Calculated properties

| Compound | System | Theory | Remark | Solute binding energy at the most stable site relative to a substitutional site in bulk RhAl, negative if bound [eV] |
|---|---|---|---|---|
| Co substituting for Rh at the Σ3 (112)[1-10] symmetric tilt grain boundary in CsCl-type RhAl | one solute atom per 0.87 nm² | r²SCAN | not checked against measurements | -0.17 |